First-principles data

Task: estimate the r2SCAN+rVV10//rev-vdW-DF2 result for gaseous W2Br8S2 in the saturated vapor over solid W2Br8S2 (P21/c phase, molecular solid, 2 formula units in each primitive cell) (remark: the same calculation in rev-vdW-DF2 missed its lab check on differences between like compounds; melting and decomposition are ignored; the crystal's vibrations may need more k-points).
Answer: mole fraction (at the temperature where the vapor pressure is 1 Torr) 1.4e-07

Task: estimate the LDA result for the 16-formula-unit anatase TiO2 cell containing 1 Zn_Ti and 1 oxygen vacancy (V_O) (minimum-energy configuration among those sampled, fully optimized, Pm symmetry, axes as in undistorted anatase, ordered a ≤ b) (remark: the same calculation in PBEsol on the r2SCAN+rVV10 structure missed its lab check).
Answer: optical permittivity along a 6.59, optical permittivity along b 6.16 and optical permittivity along c 5.98